Calculated properties

At the harmonic transition-state theory on rev-vdW-DF2 level, the reaction CHCHNH* → CHCHN* + H* on Co/Si-terminated CoSi2(110) (remark: this method missed its lab check on barriers) shows a log₁₀ of the forward rate constant k_f (s⁻¹) at 200 °C of -0.1, a log₁₀ of the forward rate constant k_f (s⁻¹) at 300 °C of 2.2, a log₁₀ of the forward rate constant k_f (s⁻¹) at 400 °C of 3.9 and a log10 of the reverse rate coefficient in s⁻¹ per surface site at 300 °C, for unit coverages of the reacting species of 3.1.

According to harmonic transition-state theory on rev-vdW-DF2, the reaction MoCp(CO)2(NO)* → MoCp(CO)2* + NO* on Mo(111) (remark: this method missed its lab check on barriers; an adsorbate's ring lies on the surface, and has nearly left its metal; it probably has a faster way to split) has a log₁₀ of the forward rate constant k_f (s⁻¹) at 200 °C of 12.1, a log₁₀ of the forward rate constant k_f (s⁻¹) at 300 °C of 12.2 and a log₁₀ of the forward rate constant k_f (s⁻¹) at 400 °C of 12.3.

At the harmonic transition-state theory on rev-vdW-DF2 level, the reaction SiH3CH3* → SiH2CH3* + H* on Si-terminated MnP-type RhSi(011) (axes b < a < c) precovered with 20.2 Rh per nm² (1.58 nm² surface supercell) (remark: this method missed its lab check on clean surfaces' barriers; it may split as it lands; the saddle has no imaginary mode on a rigid slab; the saddle is mainly another motion than the bond's breaking; further bonds break past the saddle) shows a log₁₀ of the forward rate constant k_f (s⁻¹) at 200 °C of 12.5, a log₁₀ of the forward rate constant k_f (s⁻¹) at 300 °C of 12.5 and a log₁₀ of the forward rate constant k_f (s⁻¹) at 400 °C of 12.5.

According to harmonic transition-state theory on r2SCAN+rVV10//rev-vdW-DF2, the reaction CH3C(O)2CHC(C)O* → CH3C(O)2CHCO* + C* on Ir(100) (remark: the same calculation in rev-vdW-DF2 missed its lab check on barriers) has a log₁₀ of the forward rate constant k_f (s⁻¹) at 200 °C of 2.8, a log₁₀ of the forward rate constant k_f (s⁻¹) at 300 °C of 4.8, a log₁₀ of the forward rate constant k_f (s⁻¹) at 400 °C of 6.1 and a log10 of the reverse rate coefficient in s⁻¹ per surface site at 300 °C, for unit coverages of the reacting species of -3.4.

At the harmonic transition-state theory on rev-vdW-DF2 level, the reaction HI* → H* + I* on Ru/Si-terminated CsCl-type RuSi(110) precovered with 5.1 I per nm² (0.97 nm² cell) (remark: this method missed its lab check on clean surfaces' barriers) shows a log₁₀ of the forward rate constant k_f (s⁻¹) at 200 °C of 11.4, a log₁₀ of the forward rate constant k_f (s⁻¹) at 300 °C of 11.7 and a log₁₀ of the forward rate constant k_f (s⁻¹) at 400 °C of 11.9.

At the harmonic transition-state theory on RPBE//rev-vdW-DF2 level, the reaction Ti(N(CH3)2)3(Cp)* → Ti(CH3NCH2)(N(CH3)2)2(Cp)* + H* on Si-terminated C49-TiSi2(021) (axes a < c < b) (remark: the reactant is unbound in this method, so this means little) shows a log₁₀ of the forward rate constant k_f (s⁻¹) at 200 °C of 11.9, a log₁₀ of the forward rate constant k_f (s⁻¹) at 300 °C of 12.1 and a log₁₀ of the forward rate constant k_f (s⁻¹) at 400 °C of 12.1.

According to harmonic transition-state theory on RPBE//rev-vdW-DF2, the reaction AlH3(N(CH3)3)* → AlH2(N(CH3)3)* + H* on Al/Rh-terminated RhAl(110) precovered with 5.9 Cl per nm² (1.01 nm² cell) (remark: the layer rearranges into a higher form than its reference, and a lower one may exist; may be too fast, as any rise to the separated fragments isn't counted) has a log₁₀ of the forward rate constant k_f (s⁻¹) at 200 °C of 12.4, a log₁₀ of the forward rate constant k_f (s⁻¹) at 300 °C of 12.5, a log₁₀ of the forward rate constant k_f (s⁻¹) at 400 °C of 12.6 and a log10(reaction probability per collision from the gas) at 300 °C, site blocking by the layer ignored of 0.0.

According to harmonic transition-state theory on r2SCAN+rVV10//rev-vdW-DF2, the reaction Ru(cymene)(chd)* → Ru(cymene)* + chd* on Ru(0001) precovered with 5.7 CO per nm² (1.59 nm² cell, chd: 1,3-cyclohexadiene, cymene: p-cymene) (remark: the same calculation in rev-vdW-DF2 missed its lab check on clean surfaces' barriers; the barrier may be too high, as the path starts above the reactants' lowest state; the path may rise further; only an estimate, as no saddle converged; may be too fast, as any rise to the separated fragments isn't counted) has a log₁₀ of the forward rate constant k_f (s⁻¹) at 200 °C of -4.7, a log₁₀ of the forward rate constant k_f (s⁻¹) at 300 °C of -1.5 and a log₁₀ of the forward rate constant k_f (s⁻¹) at 400 °C of 0.8.

At the harmonic transition-state theory on optB88-vdW//rev-vdW-DF2 level, the reaction Ni(CH3N(CH3)CH2CHN(CH3)CH3)Cl2* → NiCl2* + CH3N(CH3)CH2CHN(CH3)CH3* on Ni/Si-terminated NiSi(010) (axes b < a < c) (remark: the same calculation in rev-vdW-DF2 missed its lab check on barriers; further bonds break past the saddle) shows a log₁₀ of the forward rate constant k_f (s⁻¹) at 200 °C of 11.8, a log₁₀ of the forward rate constant k_f (s⁻¹) at 300 °C of 12.0, a log₁₀ of the forward rate constant k_f (s⁻¹) at 400 °C of 12.2 and a log10 of the reverse rate coefficient in s⁻¹ per surface site at 300 °C, for unit coverages of the reacting species of 4.9.

At the harmonic transition-state theory on rev-vdW-DF2 level, the elementary step Si2H6(ad) → SiH3SiH2(ad) + H(ad) on acac-modified Rh(211) (ligand density 1.7 nm⁻²) (1.78 nm² cell, acac: acetylacetonate) (remark: this method missed its lab check on clean surfaces' barriers; it may split as it lands; only an estimate, as no saddle converged) shows a log₁₀ of the forward rate constant k_f (s⁻¹) at 200 °C of -6.8, a log₁₀ of the forward rate constant k_f (s⁻¹) at 300 °C of -3.5 and a log₁₀ of the forward rate constant k_f (s⁻¹) at 400 °C of -1.2.

According to harmonic transition-state theory on r2SCAN+rVV10//rev-vdW-DF2, Cp ligand loss from Al(CH3CH(CH2)CH3)2(Cp)* to give Al(CH3CH(CH2)CH3)2* and adsorbed Cp on the Al/Ir-terminated (110) surface of IrAl (remark: the same calculation in rev-vdW-DF2 missed its lab check on barriers; an adsorbate's ring lies on the surface, and has nearly left its metal) has a log₁₀ of the forward rate constant k_f (s⁻¹) at 200 °C of 8.6, a log₁₀ of the forward rate constant k_f (s⁻¹) at 300 °C of 9.5 and a log₁₀ of the forward rate constant k_f (s⁻¹) at 400 °C of 10.1.

At the harmonic transition-state theory on r2SCAN+rVV10//rev-vdW-DF2 level, the reaction Al(EtCp)(CH3)2* → Al(EtCp)(CH3)* + CH3* on Al/Ni-terminated NiAl(110) (remark: the same calculation in rev-vdW-DF2 missed its lab check on barriers; an adsorbate's ring lies on the surface, and has nearly left its metal) shows a log₁₀ of the forward rate constant k_f (s⁻¹) at 200 °C of 8.4, a log₁₀ of the forward rate constant k_f (s⁻¹) at 300 °C of 9.3 and a log₁₀ of the forward rate constant k_f (s⁻¹) at 400 °C of 9.8.

According to harmonic transition-state theory on RPBE//rev-vdW-DF2, the reaction Si3H8* → SiH3SiH2* + SiH3* on Si-terminated TaSi2(10-12) precovered with 7.9 CH3O per nm² (1.53 nm² surface supercell) (remark: the surface itself rearranges; the layer rearranges into a lower form than its reference; an adsorbed state may be short-lived; it may split as it lands; the layer has a lower arrangement that the search missed; counts from the reactant's rearranged layer; the top may be too high, as its layer is in a higher form than the reactant's; the search may have missed a lower arrangement of the layer; may include a further rebuilding of the surface; getting through the layer probably has a higher barrier; only an estimate, as no saddle converged; the reactant is unbound in this method, so this means little) has a log₁₀ of the forward rate constant k_f (s⁻¹) at 200 °C of -19.8, a log₁₀ of the forward rate constant k_f (s⁻¹) at 300 °C of -14.6 and a log₁₀ of the forward rate constant k_f (s⁻¹) at 400 °C of -11.0.

According to harmonic transition-state theory on rev-vdW-DF2, scission of surface-bound Pt(CH3)(CO)2 into surface-bound Pt(CH3)(CO) and CO on Pt(111) (remark: this method missed its lab check on barriers; a ligand is bound by another atom than usual) has a log₁₀ of the forward rate constant k_f (s⁻¹) at 200 °C of 11.8, a log₁₀ of the forward rate constant k_f (s⁻¹) at 300 °C of 12.1 and a log₁₀ of the forward rate constant k_f (s⁻¹) at 400 °C of 12.3.

At the harmonic transition-state theory on rev-vdW-DF2 level, the reaction Ni(iPr-amd)2* + H* → Ni(iPr-amd)* + HiPr-amd* on Al-terminated Ni2Al3(10-11) (HiPr-amd: N,N'-diisopropylacetamidine, iPr-amd: N,N'-diisopropylacetamidinate) (remark: this method missed its lab check on barriers; the barrier may be far too high, as the path may not begin at the reactant's lowest pose) shows a log10 of the forward rate constant in s⁻¹ at 200 °C, per site at unit coverages of -4.6, a log10 of the forward rate constant in s⁻¹ at 300 °C, per site at unit coverages of -1.4, a log10 of the forward rate constant in s⁻¹ at 400 °C, per site at unit coverages of 0.8 and a log10 of the reverse rate coefficient in s⁻¹ per surface site at 300 °C, for unit coverages of the reacting species of -6.6.

At the harmonic transition-state theory on rev-vdW-DF2 level, the reaction Al(CH3)3* → Al(CH3)2* + CH3* on Al-terminated RuAl(100) precovered with 1.2 (EtCp) per nm² (1.61 nm² surface supercell) (remark: this method missed its lab check on clean surfaces' barriers; the barrier may be too high, as the path starts above the reactants' lowest state; the saddle has no imaginary mode on a rigid slab; the layer rearranges into a higher form than its reference, and a lower one may exist; the search may have missed a lower arrangement of the layer; may be too fast, as any rise to the separated fragments isn't counted) shows a log₁₀ of the forward rate constant k_f (s⁻¹) at 200 °C of 7.4, a log₁₀ of the forward rate constant k_f (s⁻¹) at 300 °C of 8.4, a log₁₀ of the forward rate constant k_f (s⁻¹) at 400 °C of 9.0 and a log10(reaction probability per collision from the gas) at 300 °C, site blocking by the layer ignored of 0.0.

According to harmonic transition-state theory on optB88-vdW//rev-vdW-DF2, H2* → 2 H* on aluminum-terminated Al3Ti(110) precovered with 8.6 iodine atoms per square nanometre (1.4 nm² surface supercell) (remark: the same calculation in rev-vdW-DF2 missed its lab check on clean surfaces' barriers; the surface itself rearranges; the layer rearranges into a lower form than its reference; the layer has a lower arrangement that the search missed; counts from the reactant's rearranged layer; the top may be too high, as its layer is in a higher form than the reactant's; the search may have missed a lower arrangement of the layer; may include a further rebuilding of the surface; a lower path may have been missed; DFT didn't follow the whole path) has a log₁₀ of the forward rate constant k_f (s⁻¹) at 200 °C of -4.3, a log₁₀ of the forward rate constant k_f (s⁻¹) at 300 °C of -1.8 and a log₁₀ of the forward rate constant k_f (s⁻¹) at 400 °C of -0.1.

At the harmonic transition-state theory on r2SCAN+rVV10//rev-vdW-DF2 level, the reaction Mo(PF3)6* → Mo(PF3)5* + PF3* on Mo/Si-terminated tetragonal MoSi2(110) (remark: the same calculation in rev-vdW-DF2 missed its lab check on barriers; only an estimate, as no saddle converged) shows a log₁₀ of the forward rate constant k_f (s⁻¹) at 200 °C of -1.4, a log₁₀ of the forward rate constant k_f (s⁻¹) at 300 °C of 1.1, a log₁₀ of the forward rate constant k_f (s⁻¹) at 400 °C of 2.9, a log10 of the reverse rate coefficient in s⁻¹ per surface site at 300 °C, for unit coverages of the reacting species of -11.6 and a base-10 logarithm of the reactive sticking coefficient at 300 °C of -10.2.

At the harmonic transition-state theory on r2SCAN+rVV10//rev-vdW-DF2 level, the reaction CH3* → CH2* + H* on Si-terminated PtSi(011) (axes b < a < c) precovered with 3.8 CH3 per nm² (1.58 nm² surface supercell) (remark: the same calculation in rev-vdW-DF2 missed its lab check on clean surfaces' barriers) shows a log₁₀ of the forward rate constant k_f (s⁻¹) at 200 °C of -6.9, a log₁₀ of the forward rate constant k_f (s⁻¹) at 300 °C of -3.5, a log₁₀ of the forward rate constant k_f (s⁻¹) at 400 °C of -1.2 and a log10 of the reverse rate coefficient in s⁻¹ per surface site at 300 °C, for unit coverages of the reacting species of 2.4.

According to harmonic transition-state theory on optB88-vdW//rev-vdW-DF2, the reaction Si3H8* → SiH3SiH2* + SiH3* on Si-terminated Mo3Si(110) precovered with 3.0 CO per nm² (1.35 nm² surface supercell) (remark: the same calculation in rev-vdW-DF2 missed its lab check on clean surfaces' barriers; it may split as it lands) has a log₁₀ of the forward rate constant k_f (s⁻¹) at 200 °C of 8.1, a log₁₀ of the forward rate constant k_f (s⁻¹) at 300 °C of 9.0 and a log₁₀ of the forward rate constant k_f (s⁻¹) at 400 °C of 9.6.

At the harmonic transition-state theory on r2SCAN+rVV10//rev-vdW-DF2 level, the reaction CH3NH* → CH3* + NH* on Si-terminated HfSi(210) (axes b < c < a) (remark: the same calculation in rev-vdW-DF2 missed its lab check on barriers) shows a log₁₀ of the forward rate constant k_f (s⁻¹) at 200 °C of 0.3, a log₁₀ of the forward rate constant k_f (s⁻¹) at 300 °C of 2.6, a log₁₀ of the forward rate constant k_f (s⁻¹) at 400 °C of 4.2 and a log10 of the reverse rate coefficient in s⁻¹ per surface site at 300 °C, for unit coverages of the reacting species of -5.9.

According to harmonic transition-state theory on rev-vdW-DF2, Cl transfer to the surface (SiHCl3* → SiHCl2* + Cl*) on the Si-terminated NbSi2(10-12) slab with a preadsorbed Br layer of 6.5 atoms nm⁻² (1.53 nm² surface supercell) (remark: this method missed its lab check on clean surfaces' barriers; the surface itself rearranges; the layer rearranges into a higher form than its reference, and a lower one may exist) has a log₁₀ of the forward rate constant k_f (s⁻¹) at 200 °C of -17.9, a log₁₀ of the forward rate constant k_f (s⁻¹) at 300 °C of -12.7, a log₁₀ of the forward rate constant k_f (s⁻¹) at 400 °C of -9.1, a log10 of the reverse rate coefficient in s⁻¹ per surface site at 300 °C, for unit coverages of the reacting species of -5.6 and a log10(reaction probability per collision from the gas) at 300 °C, site blocking by the layer ignored of -26.1.

At the harmonic transition-state theory on optB88-vdW//rev-vdW-DF2 level, the reaction Cu(hfac)(vtms)* → Cu(CF3C(O)CC(CF3)O)(vtms)* + H* on Al-terminated θ-CuAl2(001) precovered with 21.9 Cu per nm² (1.83 nm² cell, hfac: hexafluoroacetylacetonate, vtms: vinyltrimethylsilane, SiC5H12) (remark: the same calculation in rev-vdW-DF2 missed its lab check on clean surfaces' barriers; the surface itself rearranges; the layer rearranges into a lower form than its reference; it may split as it lands; counts from the reactant's rearranged layer; the top may be too high, as its layer is in a higher form than the reactant's; the layer is metastable; may be too fast, as any rise to the separated fragments isn't counted) shows a log₁₀ of the forward rate constant k_f (s⁻¹) at 200 °C of -5.5, a log₁₀ of the forward rate constant k_f (s⁻¹) at 300 °C of -2.3 and a log₁₀ of the forward rate constant k_f (s⁻¹) at 400 °C of -0.1.

At the harmonic transition-state theory on rev-vdW-DF2 level, the reaction cyclo[CH(SiH2)CHCHCHCH]* → cyclo[CH(SiH)CHCHCHCH]* + H* on Si/Ti-terminated Ti5Si3(0001) (remark: this method missed its lab check on barriers; the program warned about an electronic state; the barrier may be too low, as DFT didn't follow the whole path) shows a log₁₀ of the forward rate constant k_f (s⁻¹) at 200 °C of 6.8, a log₁₀ of the forward rate constant k_f (s⁻¹) at 300 °C of 8.0, a log₁₀ of the forward rate constant k_f (s⁻¹) at 400 °C of 8.9 and a log10 of the reverse rate coefficient in s⁻¹ per surface site at 300 °C, for unit coverages of the reacting species of 1.5.